DFT results

Crystal; Space group; Functional; Result
Ruddlesden–Popper Li₂Nb₂O₇Sr; I4/mmm; r2SCAN; "holes' distance to the next band at their edge 0.10 eV; electrons' least distance to the next band, among the states near their edge 0.07 eV; holes' least distance to the next band, among the states near their edge 0.00 eV"
AsNa; P2₁/c; r2SCAN; theoretical Kane energy of the transition across the least direct gap 0.78 eV